(11$\bar{2}$0)-oriented YbHgSn surface (#186), 7.2 Å thick layer
functional: PBEsol
workfunction: 4.1 eV

(100)-oriented Sr$_{2}$GdO$_{4}$ surface (#55), 12.2 Å thick layer
functional: PBEsol
workfunction: 5.1 eV

IrRh$_{4}$, film, in (110) orientation,, film thickness ~8 Å, {210}-oriented with respect to the parent cubic axes, Pt in place of the outermost Rh
functional: PBEsol+SOC
workfunction: 5.1 eV

CoPSe (cobalt phosphoselenide) (#61), (001) surface, 5.5 Å thick layer
functional: r2SCAN+rVV10
workfunction: 4.9 eV

Hf5C4N (C2/m), (100) surface, 9.4 Å film
functional: HSE06
workfunction: 4.1 eV

Ti3V2C5, (010) film, about 8 Å thick, with Cr for the outermost Ti
functional: HSE06
remark: doubtful
workfunction: 4.5 eV

(110)-oriented ScHfIrPd surface (#216), 4.6 Å thick layer
functional: HISS+SOC
workfunction: 3.7 eV

WOF$_{3}$ (#63), ultrathin sheet, 1 monolayer
functional: HSE06
workfunction: 5.4 eV

(110)-oriented Rh$_{2}$Sn surface (#62), 5.0 Å thick layer
functional: HSE12
workfunction: 4.4 eV

(110)-oriented RhCu$_{8}$ surface (#139), 5.4 Å thick layer
functional: r2SCAN
workfunction: 4.6 eV

(101)-oriented TaPd$_{5}$Al$_{4}$ surface (#123), 11.6 Å thick layer
functional: vdW-DF2
workfunction: 4.7 eV

(110)-oriented Y$_{2}$Sc$_{3}$ surface (#139), 9.5 Å thick layer
functional: BEEF-vdW
workfunction: 3.0 eV